DFT results

| Compound | Symmetry | Case | Functional | Remark | Result |
|---|---|---|---|---|---|
| barium silver gallium germanide BaAg2GaGe | No. 129 | neutral silver-site vacancy (V(Ag)) (4-fold site), 30-atom simulation cell, with respect to the elemental phases | PET-OMat-S (machine-learned potential) | - | formation energy 0.96 eV |
| potassium vanadium oxide K3VO4 | No. 121 | (100) surface plane, 8.3 Å thin film | HSE | - | calculated band gap 3.94 eV |
| lanthanum platinum palladium phosphide La2PtPdP2 | No. 187 | - | r2SCAN+SOC | - | density of states within about 0.4 eV of the Fermi level 0.329 states/eV per atom |
| TlGe3SbTe5 | No. 8 | bismuth atom occupying a tellurium lattice site (Bi(Te)) (site 3 of 5), 1 in every 15 substituted | r²SCAN | - | lattice constant a 7.409 Å; lattice constant b 4.248 Å; lattice constant c 19.38 Å; mean distance from the doped site to its 6 nearest neighbours 3.045 Å; change in volume per atom -0.034 % |
| magnesium vanadium oxide Mg2V2O7 | No. 12 | (110) surface plane, 10.1 Å thin film | GGA-PBEsol | - | ionization energy 7.47 eV |
| lithium iridium silver oxide LiIr2AgO6 | No. 146 | neutral lithium-site vacancy (V(Li)), simulation box of 40 atoms | GGA-PBEsol | - | mean outward shift of the defect site's first shell of neighbours 0.077 Å; largest shift of a host atom 0.077 Å |
| Co-Ni-Cu compound Co4NiCu | No. 156 | - | EAM (force field) | without LO-TO splitting | highest zone-center phonon 312 cm⁻¹ |
| TiMnTe4 | P-3m1 | Sb substituting for Te (next to 3 Ti), 1 in 16 | rVV10 | - | density of states within about 0.4 eV of the Fermi level 0.625 states/eV per atom; spin polarisation near the Fermi level -11.24 %; net spin moment of the cell 11.13 μB; largest spin moment on one atom 3.081 μB |